Formula	Space group	Theory	Result
Mo17O47	P1	r2SCAN+U	Js 0.004 T; spin polarization at EF -1 %
LaNpO2Cl2	P4mm	r2SCAN+U	Js 0.41 T
ScNi6Al6	Immm	r2SCAN meta-GGA	Js 0.032 T; spin polarization at EF 17 %
Ce2ZrS5	Pnma	r2SCAN meta-GGA	Js 0.13 T
LaZnAsN	P63mc	r2SCAN meta-GGA	Js 0.053 T; spin polarization at EF -40 %
CePaSe4	P4/mmm	r2SCAN+rVV10	Js 0.072 T; spin polarization at EF 100 %
Fe7Co	P2/m	r2SCAN meta-GGA	Js 2.54 T; spin polarization at EF -60 %
EuPaI6	C2/c	r2SCAN+rVV10	Js 0.26 T
Ti2MnFe	P4/mmm	r2SCAN meta-GGA	Js 0.15 T; spin polarization at EF -69 %
V2SeS3	C2/m	r2SCAN+rVV10	Js 0.21 T; spin polarization at EF 64 %
Nb2MoFe	P4/mmm	r2SCAN meta-GGA	Js 0.24 T; spin polarization at EF 18 %
MgVF6	P-1	r2SCAN+U	Js 0.12 T
Sc5O	C2/c	r2SCAN meta-GGA	Js 0.076 T; spin polarization at EF 4 %
Zr2MnAg	P4/mmm	r2SCAN meta-GGA	Js 0.31 T; spin polarization at EF 23 %
Ag3Mn2Br8	C2/m	r2SCAN+U+rVV10	Js 0.29 T; spin polarization at EF 98 %
MnN2F4	C2/m	r2SCAN+U+rVV10	Js 0.36 T